Computed values

At the r2SCAN+rVV10 level, the reaction N-H* + MoO2Cl2 → N-MoO2Cl* + HCl at a full inhibitor layer of benzotriazole (bound by benzotriazole + NH2* → C6H4N3* + NH3; 3.4 per nm²) on amorphous Si3N4 surface with 4.3 NH2 nm⁻² and 4.3 NH nm⁻² (1.16 nm² supercell) (remark: an unconfirmed saddle; one patch of a glass that a learned potential made; the slab has a lower form) shows a TS bond length of the reacting Mo–N pair of 2.03 Å, a TS bond length of the reacting N–H pair of 1.44 Å, a TS bond length of the reacting Mo–Cl pair of 2.91 Å and a TS bond length of the reacting H–Cl pair of 1.47 Å.